Calculated properties

DFT (LDA) run on intermetallic Fe2CoAl in No. 123 (remark: doubtful: it includes the strain energy of another functional's geometry) finished: formation energy = -0.13 eV/atom